1. Li (space group Im-3m): DFT (r2SCAN) number of electrons outside the atoms per formula unit 0.83